Simulation summary

solid Zr(C14H14)Cl2 (C14H14 has SMILES c1c[cH-]c(C2CCC2c2ccc[cH-]2)c1), molecular crystal, space group P21/c, 4 formula units per primitive cell / rev-vdW-DF2 / mean Zr-Cl bond length 2.450 Å / mean Zr-C bond length 2.521 Å / shortest intermolecular Cl-H contact 2.64 Å / shortest intermolecular C-H contact 2.63 Å / shortest intermolecular H-H contact 2.17 Å
solid Zr(C5H4Me)2Cl2, molecular crystal, space group Pnma, 4 formula units per primitive cell, hypothetical packing copied from the Hf analogue / rev-vdW-DF2 / mean Zr-Cl bond length 2.462 Å / mean Zr-C bond length 2.519 Å / shortest intermolecular C-H contact 2.67 Å / shortest intermolecular Cl-H contact 2.79 Å / shortest intermolecular Cl-C contact 3.54 Å / shortest intermolecular Zr-Cl contact 4.13 Å